LAK on r2SCAN geometries predicts that an O atom (bonded to 4 In at 2.10 to 2.21 Å) (the higher in coupling of 2 such) in glassy In$_2$O$_3$ (quenched sample no. 4, free of defects) (remark: such values missed their lab check; a learned potential made the glass) has a quadrupole coupling C_Q of ¹⁷O of -1.05 MHz.
LAK on r2SCAN geometries gives an O atom (bonded to 2 Ga and 1 Zn; 2.63 Å from the defect) at an O vacancy holding one H (charge -1; as H on metal; the missing O was bonded to 2 Ga and 2 Zn; nearest metals Ga at 1.8 Å, Ga at 2.2 Å, Zn at 2.4 Å, Zn at 2.6 Å and Zn at 2.9 Å) in amorphous In-Ga-Zn oxide (In:Ga:Zn = 1:3:6) (remark: such values missed their lab check; a learned potential made the glass; metals trap two of the electrons, and in HSE06 such forms are almost never as stable as charge +1) a quadrupole coupling C_Q of ¹⁷O of 4.32 MHz.
LAK on r2SCAN geometries predicts that an O atom (bonded to 2 In and 2 Zn at 1.94 to 2.24 Å) in amorphous indium zinc oxide with an atomic In:Zn ratio of 1:2 (quenched sample no. 1, free of defects) (remark: such values missed their lab check; a learned potential made the glass) has a quadrupole coupling C_Q of ¹⁷O of 1.18 MHz.
LAK on r2SCAN geometries gives an O atom (bonded to 3 In and 1 Ga; 3.34 Å from the defect) at interstitial H (charge +1; as a hydroxyl; nearest metals Ga at 2.5 Å, Ga at 2.6 Å, Ga at 2.7 Å, In at 2.8 Å and Zn at 2.8 Å) in a-InGaZnO$_4$ cooled at a rate of 270 × 10¹² K/s (remark: such values missed their lab check; a learned potential made the glass) a quadrupole coupling C_Q of ¹⁷O of 1.61 MHz.
HSE06 on r2SCAN geometries predicts that an O atom (bonded to 3 Ga at 1.85 to 1.98 Å) (the lower in coupling of 2 such) in amorphous Ga2O3 (defect-free, quenched sample 4) (remark: such values missed their lab check; a learned potential made the glass) has a quadrupole coupling C_Q of ¹⁷O of 5.51 MHz.
r2SCAN gives an O atom (bonded to 1 In and 2 Zn; 3.58 Å from the defect) at an O vacancy (charge 0; the missing O was bonded to 2 Ga and 1 Zn; nearest metals Ga at 1.6 Å, Ga at 1.6 Å, Zn at 2.4 Å, Zn at 3.2 Å and Zn at 3.6 Å) in In-Ga-Zn oxide (amorphous, 1:1:2 metal atomic ratio) (remark: such values missed their lab check; a learned potential made the glass) a quadrupole coupling C_Q of ¹⁷O of 3.64 MHz and a field-gradient asymmetry η of 0.55.
LAK on r2SCAN geometries gives an O atom (bonded to 3 Ga; 2.98 Å from the defect) at interstitial H (charge -1; as H on metal; nearest metals Zn at 1.6 Å, Zn at 1.7 Å, Zn at 2.9 Å, Ga at 3.0 Å and Zn at 3.2 Å) in amorphous Ga-Zn oxide (Ga:Zn = 1:2) (remark: such values missed their lab check; a learned potential made the glass; usually not the lowest form at this charge) a quadrupole coupling C_Q of ¹⁷O of 5.74 MHz.
HSE06 on r2SCAN geometries gives an O atom (bonded to 4 Zn; 3.21 Å from the defect) at an O vacancy holding one H (charge +1; as H on metal; the missing O was bonded to 2 In and 2 Zn; nearest metals In at 2.1 Å, Zn at 2.2 Å, In at 2.5 Å, Zn at 2.7 Å and Zn at 2.7 Å) in amorphous indium zinc oxide with an atomic In:Zn ratio of 1:3 (remark: such values missed their lab check; a learned potential made the glass) a quadrupole coupling C_Q of ¹⁷O of 4.83 MHz.
r2SCAN with semicore states gives an O atom (bonded to 1 In, 1 Ga and 2 Zn at 1.83 to 2.27 Å) in In-Ga-Zn oxide (amorphous, 3:1:2 metal atomic ratio) (quenched sample no. 7, free of defects) (remark: such values missed their lab check; a learned potential made the glass) a quadrupole coupling C_Q of ¹⁷O of -2.64 MHz.
LAK on r2SCAN geometries gives an O atom (bonded to 2 In and 1 Ga at 1.85 to 2.19 Å) in amorphous indium gallium oxide with an atomic In:Ga ratio of 1:1 (quenched sample no. 2, free of defects) (remark: such values missed their lab check; a learned potential made the glass) a quadrupole coupling C_Q of ¹⁷O of -4.89 MHz.
r2SCAN predicts that an O atom (bonded to 3 Ga; 2.78 Å from the defect) at interstitial H (charge -1; as H on metal; nearest metals Ga at 1.6 Å, Ga at 1.9 Å, Ga at 2.6 Å, Zn at 2.7 Å and Zn at 3.2 Å) in amorphous gallium zinc oxide with an atomic Ga:Zn ratio of 2:1 (remark: such values missed their lab check; a learned potential made the glass; usually not the lowest form at this charge) has a quadrupole coupling C_Q of ¹⁷O of 5.92 MHz and a field-gradient asymmetry η of 0.27.
r2SCAN predicts that an O atom (bonded to 4 In; 3.06 Å from the defect) at interstitial H (charge -1; as a hydroxyl; nearest metals In at 2.4 Å, In at 2.6 Å, In at 2.7 Å, In at 2.8 Å and Ga at 3.1 Å) in amorphous indium gallium oxide with an atomic In:Ga ratio of 2:1 (remark: such values missed their lab check; a learned potential made the glass; metals trap two of the electrons, and in HSE06 such forms are almost never as stable as charge +1) has a quadrupole coupling C_Q of ¹⁷O of -2.55 MHz and a field-gradient asymmetry η of 0.60.